formula; space group; system; functional; interstitial oxygen binding energy [eV]; relaxation volume Ω_rel of an interstitial oxygen atom [Å3]; net spin moment change of the simulation cell after inserting one oxygen atom [Bohr magnetons]
triclinic Cs₁₈Ti₄O₁₇; P-1; native O interstitial; r²SCAN; 1.18; 12.1; 0.00